DFT results

a single Rh adatom at an A step (with a square microfacet), with Ag in every second site of its edge, of Rh(111) / r2SCAN+rVV10 (remark: the adatom is metastable, as it's lower once it enters or rearranges the surface; the slab's magnetism may be an artefact; the added element's arrangement is assumed) / adsorption energy difference between the foot of the step and the terrace (step minus terrace, negative if the step is favored) -0.939 eV
one adsorbed Os atom at an A-type step (square, {100}-like step face) on Os(0001) / r2SCAN+rVV10 / adsorption energy difference between the foot of the step and the terrace (step minus terrace, negative if the step is favored) -1.628 eV
adsorbed Rh monomer at a type-B step (triangular microfacet) on Cu(111) / RPBE (remark: the adatom is metastable, as it's lower once it enters or rearranges the surface) / adsorption energy difference between the foot of the step and the terrace (step minus terrace, negative if the step is favored) -0.880 eV
single Mo adatom at a close-packed Mo(110) step with Al occupying half of the edge sites in alternation / r2SCAN+rVV10 (remark: the adatom is metastable, as it's lower once it enters or rearranges the surface; the slab's magnetism may be an artefact; the added element's arrangement is assumed) / adsorption energy difference between the foot of the step and the terrace (step minus terrace, negative if the step is favored) -0.657 eV
isolated Ru adatom at the A step of stepped Ni(111) (square microfacet) / RPBE / adsorption energy difference between the foot of the step and the terrace (step minus terrace, negative if the step is favored) -1.041 eV
single Ir adatom at an Al-substituted A-type step of Ir(111), with every second edge atom replaced by Al / RPBE (remark: the adatom is metastable, as it's lower once it enters or rearranges the surface; the added element's arrangement is assumed) / adsorption energy difference between the foot of the step and the terrace (step minus terrace, negative if the step is favored) -1.517 eV
single ruthenium adatom at a B step with a triangular microfacet on Ru(0001), with Co in every third edge site / RPBE (remark: functionals disagree on its spin; the added element's arrangement is assumed) / adsorption energy difference between the foot of the step and the terrace (step minus terrace, negative if the step is favored) -0.401 eV
Au monomer at a B step, the kind with triangular microfacets, on Au(111) / PBEsol / adsorption energy difference between the foot of the step and the terrace (step minus terrace, negative if the step is favored) -0.689 eV